With r2SCAN+SOC, we obtain for substitutional tungsten on the tantalum site in orthorhombic IrTaSi [Pnma, No. 62] (1 in 8) a density of states within about 0.4 eV of the Fermi level of 0.325 states/eV per atom.

With r2SCAN-L, we obtain for an ultrathin sheet of triclinic BiTeSe4 [P-1, No. 2] (3 layers) a work function of 5.81 eV.

With HSE06 hybrid DFT, we obtain for cubic InCoIrHf [F-43m, No. 216] a density of states within about 0.4 eV of the Fermi level of 0.270 states/eV per atom, a spin polarisation near the Fermi level of 61.15 % and a largest spin moment on one atom of 1.668 μB.

With GGA-PBEsol, we obtain for Ti5Se4 [I4/m] a density of states within about 0.4 eV of the Fermi level of 0.737 states/eV per atom.

Calculations on a neutral missing sulfur atom (site 4 of 4) in hexagonal Mo2WZrS8 [P-6m2, No. 187] (36-atom cell, from the pure elements) with r2SCAN+rVV10 yield a formation energy of 2.69 eV.

Calculations on cubic tungsten(IV) oxide (WO2) [Fm-3m, No. 225] with DFT-LDA yield a theoretical band gap of 0.00 eV.

Calculations on monoclinic Mo4CrTaC4 [P2/m, No. 10] with GGA-PBEsol yield an energy of mixing from TaMo2C2 and CrMo2C2 in the R-3m structure of 16.59 meV/atom, a Poisson's ratio (Hill average) of 0.315, a longitudinal speed of sound in a polycrystal of 6.835 km/s, a transverse speed of sound in a polycrystal of 3.552 km/s and an elastic Debye temperature of 528.3 K.

With r2SCAN meta-GGA, we obtain for substitutional zirconium on the aluminum site in hexagonal AlTa4C3 [P6_3/mmc, No. 194] (25% Zr) a density of states within about 0.4 eV of the Fermi level of 0.346 states/eV per atom.

Calculations on tetragonal Co3Fe13 [P4/mmm, No. 123] with r2SCAN meta-GGA yield a bulk modulus of 194 GPa.

Calculations on Sc3SiS2 [Immm] with HSE06 hybrid DFT yield a density of states within about 0.4 eV of the Fermi level of 0.252 states/eV per atom.

With r2SCAN+D3(BJ), we obtain for an ultrathin sheet of monoclinic Pt3Hf2S7Se3 [Cm, No. 8] (1 layer) a formation energy of -0.86 eV/atom.

Calculations on pyrochlore bismuth platinate with DD-RSH-CAM yield a theoretical widest gap near the Fermi level of 2.510 eV and a theoretical gap between filled and empty levels of 2.510 eV.

Calculations on substitutional magnesium on the aluminum site in MAX-phase AlTi2N (1 in 8) with r2SCAN meta-GGA yield a lattice constant a of 2.987 Å, a lattice constant c of 13.69 Å, a mean distance from the doped site to its 12 nearest neighbours of 2.936 Å and a change in volume per atom of 1.228 %.

Calculations on substitutional germanium on the gallium site in tetragonal Ga2ZnMgSr [I-4m2, No. 119] (1 in 10) with DFT-LDA yield a density of states within about 0.4 eV of the Fermi level of 0.377 states/eV per atom.

Calculations on the (100) surface plane of orthorhombic nickel(II) selenite (NiSeO3) [Pnma, No. 62] (5.8 Å film) with HISS (remark: not the ground state) yield an electron affinity of 3.80 eV.

With r2SCAN+D3(BJ)-ATM, we obtain for Zr2TaSe5Te [Cm] (remark: doubtful: it includes the strain energy of another functional's geometry) a formation energy of -1.24 eV/atom.

With GGA-PBEsol, we obtain for Sr substituting for Na in NaO3Cl [P213] (1 in 8) a substitution energy of 0.37 eV.

Calculations on rhombohedral SnPbBiLaO6 [R3, No. 146] with MACE-MPA-0 (machine-learned potential) yield a shear modulus (Hill average) of 24.31 GPa, a Young's modulus (Hill average) of 66.70 GPa, an elastic constant C11 of 152.2 GPa, an elastic constant C12 of 107.2 GPa, an elastic constant C13 of 66.43 GPa and an elastic constant C33 of 79.58 GPa.

With r2SCAN+SOC, we obtain for the (0001) hexagonal Cu3Pt surface [P6_3/mmc, No. 194] (8.4 Å film) a work function of 5.05 eV.

With PBEsol+DMFT, we obtain for tetragonal PtV2 [I4/mmm, No. 139] a largest lasting moment of a d shell in the paramagnet of 0.315 μB, a largest instantaneous moment of a d shell of 1.933 μB and a mass enhancement of the quasiparticles of 1.355.

Calculations on the (101) tetragonal InSc8S4 surface [I4/m, No. 87] (10.3 Å film) with PET-OMat-S (machine-learned potential) yield a surface energy of 1.13 J/m2.

Calculations on substitutional ruthenium on the rhodium site in cubic RhV7 [Im-3m, No. 229] (1 in 4) with GGA-PBEsol yield a substitution energy of 0.09 eV.

With GGA-PBEsol, we obtain for a neutral native platinum interstitial in rhombohedral ZnAu2PtBa6 [R3, No. 146] (30-atom cell, from the pure elements) a formation energy of -1.26 eV.

With r2SCAN+rVV10, we obtain for monoclinic CdGeBr4 [C2/m, No. 12] a volume of 29.1 Å³/atom.